r²SCAN run on Sr-Ag-Sn compound SrAgSn in No. 62 finished: volume = 27 Å³/atom